First-principles data

Task: estimate the r2SCAN+rVV10 result for BiSbSe3 in P21/m.
Answer: depth of a free layer's highest filled level below the vacuum's 5.97 eV, step in the vacuum level across a free layer 0.00 eV, theoretical excess of a free layer's band gap over the crystal's 0.52 eV, net moment of a free layer 0 μB per nm² and exfoliation energy 16.1 meV/Å²

Q: What does r2SCAN+rVV10 give for 1T-TiSe2 in P-3m1 (orbitals: Se Ti)?
A: The depth of a free layer's highest filled level below the vacuum's is 5.46 eV, the step in the vacuum level across a free layer is 0.00 eV, the theoretical excess of a free layer's band gap over the crystal's is 0.00 eV, the net moment of a free layer is 0 μB per nm² and the exfoliation energy is 21.8 meV/Å².